Calculated properties

HSE06 on r2SCAN geometries predicts that an O atom (bonded to 1 Ga and 2 Zn; to 1 In, 1 Ga and 2 Zn without the defect; 3.62 Å from the defect) at an O vacancy holding one H (charge +1; as H on metal; the missing O was bonded to 2 In and 1 Ga; nearest metals In at 2.1 Å, In at 2.4 Å, Zn at 2.6 Å, Ga at 2.7 Å and Zn at 3.1 Å) in amorphous 2:1:1 indium-gallium-zinc oxide (remark: such values missed their lab check; a learned potential made the glass) has an oxygen-17 quadrupolar coupling C_Q of -4.02 MHz.
rev-vdW-DF2 predicts that AlMe3 adsorbed on bare Pt(111) (coverage 0.94 per nm², intact) (remark: the same calculation in r2SCAN+rVV10 missed its lab check; counts from the monomer, though the vapour can be largely dimers; at best metastable, as a reacted form is lower in r2SCAN+rVV10) has an E_ad (negative values indicate attraction to the surface) of -0.49 eV.
HSE06 on r2SCAN geometries predicts that a Ga atom (bonded to 4 O; 2.82 Å from the defect) at interstitial H (charge -1; as a hydroxyl; nearest metals Zn at 2.5 Å, Ga at 2.5 Å, In at 2.7 Å, Ga at 2.8 Å and Ga at 2.8 Å) in amorphous 2:2:1 indium-gallium-zinc oxide (remark: such values missed their lab check; a learned potential made the glass; metals trap two of the electrons, and in HSE06 such forms are almost never as stable as charge +1) has a ⁷¹Ga quadrupolar coupling constant C_Q of 21.5 MHz.
transition-state theory on HSE06-D3(BJ)//r2SCAN+rVV10 predicts that the reaction O-H* + Ru(EtCp)(dmpd) → O-Ru(EtCp)* + Hdmpd (Ru(EtCp)(dmpd) = (2,4-dimethylpentadienyl)(ethylcyclopentadienyl)ruthenium) at a full inhibitor layer of (dimethylamino)trimethylsilane (bound by SiMe3(NMe2) + H* → SiC3H9* + C2H7N; 2.8 per nm²), less one molecule per cell, on amorphous SiO₂ surface bearing 4.1 OH groups per nm² (1.45 nm² cell, gas at 10 Pa) (remark: not checked against measurements; from a constrained structure, not a true saddle; one patch of a glass that a learned potential made; the slab has a lower form; the top may be a constrained point on the way into the layer; with estimated vibrations) has an activation energy for reaction out of the adsorbed state from the Arrhenius equation at 250 °C of 1.96 eV, a decadic logarithm of the rate coefficient in s⁻¹ for reaction out of the adsorbed state at 250 °C of -5.6, a log10 of the reverse rate constant in s⁻¹ at 250 °C of 4.6 and a base-10 logarithm of the reactive sticking coefficient, 250 °C of -17.2.
r2SCAN meta-GGA predicts that an O atom (bonded to 1 Ti at 1.97 Å and 3 Hf at 2.10 to 2.82 Å; 3.1 Å from the defect's centre; 2.1 Å into the monoclinic HfO2(010) from the electrode's outer plane) at an N vacancy (in the electrode's outer plane) in a stack of MIM structure with a monoclinic HfO₂(010) dielectric, TiN(001) electrodes and 3.7 × 10¹⁴ cm⁻² of excess O (remark: one small model of the interface) has an O Bader charge (ground state) of -1.33 e and a number of extra electrons on the core-ionised atom in bands within approximately 1 eV of the Fermi level of -0.01.
DD-RSH-CAM gives Ba on a lattice site (Ba_Si) in diamond cubic elemental silicon (#227) (remark: not converged with the cell's size) a zero-phonon energy for electron capture at a centre of charge +1 of 0.66 eV.
PBEsol on HSE06 geometries predicts that C incorporated on the O sublattice (C_O) in ferroelectric orthorhombic hafnium dioxide (charge +1, spin 1/2, on the O site with 4 Hf at a mean 2.18 Å, about C1 symmetry, nucleus: Hf with 6 O at 2.02 to 2.35 Å and 1 C at 2.51 Å, 2.51 Å from the atom with the most spin) (remark: the electron may be partly the host's own) has a Voronoi spin population of the atom of 0.039 electrons.
r2SCAN-D4//ωB97X-D3(BJ) predicts that dissociative electron attachment to gas-phase WF₂(OH) yielding F⁻ and WF(OH) (remark: not checked against measurements; a ground state's spin is unsure) has a thermochemical threshold E_th(0 K) of 2.52 eV.
r2SCAN on r2SCAN+rVV10 geometries gives an isolated slab with 6 metal-atom layers built from bulk P42/nmc Hf₀.₅Zr₀.₅O₂ in the (110) orientation (indexed on a 3.6 × 3.6 × 5.2 Å cell, Hf and Zr in alternate planes, with 2 HF taken up on each face per 26 Å² cell) (remark: not checked against measurements) an energy of the uncleaved crystal above the bulk monoclinic phase (space group P21/c) of 114.1 meV per cation.
HSE06 hybrid DFT gives Si on Al's site next to a vacancy of Al in α-Al2O3 (R-3c) (charge 0, spin 1, about C1 symmetry, nucleus: Si with 6 O at 1.75 to 1.88 Å, part of the defect, 3.8 Å from the atom with the most spin) (remark: the isotropic part lacks core polarization) a ²⁹Si Fermi contact term of 0.37 MHz and an anisotropic ²⁹Si hyperfine constant b (A∥ = a + 2b) of -0.18 MHz.
DFT (PBEsol) predicts that amorphous-phase Cu₈₀O₂₀ (melt-quenched) (remark: a learned potential made the glass) has a typical nearest-neighbour O–O separation of 2.91 angstrom, a typical nearest-neighbor distance d_NN from O sites to Cu atoms of 1.86 angstrom and a typical nearest-neighbour Cu–Cu separation of 2.41 angstrom.
PBE0-D3(BJ)//ωB97X-D3(BJ) predicts that the gas-phase dissociation ZrI2 → ZrI + I (remark: not checked against measurements; a ground state's spin is unsure) has a 0 K bond dissociation energy of 3.83 eV.